Simulation summary

Within RPBE on rescaled r²SCAN geometries, a free-standing 0.69 nm thick (110) film of PtAl (P213) (12 atomic layers, both faces Al-terminated and cut 0.65 Å above the next Al/Pt layer) (remark: not checked against measurements) is found to have an energy per atom relative to the bulk crystal at 0 K of 0.418 eV atom⁻¹ and a surface excess energy based on nominal area at 0 K of 1.55 J m⁻².
An unsupported Ø 1.35 nm nanowire with [110] axial orientation, made of tetragonal CuAl2 (copper dialuminide) (I4/mcm) (wire stoichiometry Al56Cu28, 84 atoms in the 1D unit cell) was studied in RPBE on rescaled r²SCAN geometries (remark: not checked against measurements), where its energy per atom relative to the bulk crystal at 0 K equals 0.315 eV atom⁻¹ and its surface excess energy based on nominal area at 0 K equals 1.14 J m⁻².
Within RPBE on rescaled r²SCAN geometries, a free-standing 0.47 nm diameter [2-1-10] nanowire of Pd2Si (P-62m) (8 atoms per repeat, as Pd5Si3) (remark: not checked against measurements; partly reconstructed from the ideal cut) is found to have a per-atom excess energy E_exc vs. bulk (0 K, extra atoms vs. diamond Si) of 1.010 eV atom⁻¹ and a surface energy per nominal area at 0 K (excess atoms referenced to diamond-cubic Si) of 1.31 J m⁻².
Within RPBE on rescaled r²SCAN geometries, an unsupported Ø 0.45 nm nanowire with [110] axial orientation, made of cubic Nb (niobium) (Im-3m) (periodic cell containing 4 atoms) (remark: not checked against measurements; run without spin, though it may be magnetic) is found to have an energy per atom relative to the bulk crystal at 0 K of 2.292 eV atom⁻¹ and a surface excess energy based on nominal area at 0 K of 2.21 J m⁻².
A free-standing 0.85 nm thick (110) film of IrAl (Pm-3m) (4 atomic layers) was studied in PBEsol on rescaled r²SCAN geometries (remark: not checked against measurements), where its energy per atom relative to the bulk crystal at 0 K equals 0.430 eV atom⁻¹ and its surface excess energy based on nominal area at 0 K equals 2.18 J m⁻².
Within RPBE on rescaled r²SCAN geometries, an unsupported Ø 0.62 nm nanowire with [001] axial orientation, made of orthorhombic RhSi (rhodium silicide) (Pnma) (wire stoichiometry Rh7Si7, 14 atoms in the 1D unit cell) (remark: not checked against measurements) is found to have an energy per atom relative to the bulk crystal at 0 K of 1.000 eV atom⁻¹ and a surface excess energy based on nominal area at 0 K of 1.77 J m⁻².
A free-standing 1.27 nm thick (100) film of CoAl (Pm-3m) (9 atomic layers, both faces Al-terminated) was studied in RPBE on rescaled PBEsol geometries (remark: not checked against measurements), where its energy per atom relative to the bulk crystal at 0 K (excess atoms referenced to Al metal) equals 0.140 eV atom⁻¹ and its excess energy normalised by nominal surface area (T = 0 K, extra atoms referred to aluminum metal) equals 1.23 J m⁻².
Within RPBE on rescaled r²SCAN geometries, a free-standing 1.16 nm thick (100) film of Ir (Fm-3m) (6 atomic layers) (remark: not checked against measurements) is found to have an energy per atom relative to the bulk crystal at 0 K of 0.410 eV atom⁻¹ and a surface excess energy based on nominal area at 0 K of 2.61 J m⁻².
Within r2SCAN meta-GGA, an unsupported Ø 0.86 nm nanowire with [110] axial orientation, made of cubic NiAl (nickel monoaluminide) (Pm-3m) (wire stoichiometry Al10Ni10, 20 atoms in the 1D unit cell) (remark: not checked against measurements) is found to have an energy per atom relative to the bulk crystal at 0 K of 0.813 eV atom⁻¹ and a surface excess energy based on nominal area at 0 K of 2.39 J m⁻².
Within r2SCAN meta-GGA, an unsupported (111) film with a thickness of 4.97 nm, made of cubic NiSi2 (nickel disilicide) (Fm-3m) (48 atomic layers, Si termination top and bottom, bulk-truncated d12(Si–Ni) = 0.78 Å) (remark: not checked against measurements) is found to have an energy per atom relative to the bulk crystal at 0 K of 0.037 eV atom⁻¹ and a surface excess energy based on nominal area at 0 K of 1.14 J m⁻².
An unsupported (001) film with a thickness of 1.07 nm, made of tetragonal Al3Ti (titanium trialuminide) (I4/mmm) (D022 structure, 5 atomic layers, both faces Al-terminated) was studied in RPBE on rescaled r²SCAN geometries (remark: not checked against measurements), where its energy per atom relative to the bulk crystal at 0 K (excess atoms referenced to Al metal) equals 0.218 eV atom⁻¹ and its excess energy normalised by nominal surface area (T = 0 K, extra atoms referred to aluminum metal) equals 1.17 J m⁻².
An unsupported (100) film with a thickness of 1.21 nm, made of tetragonal TaAs (tantalum arsenide) (I41md) (number of atomic layers N = 7) was studied in PBEsol on rescaled r²SCAN geometries (remark: not checked against measurements), where its energy per atom relative to the bulk crystal at 0 K equals 0.457 eV atom⁻¹ and its surface excess energy based on nominal area at 0 K equals 2.57 J m⁻².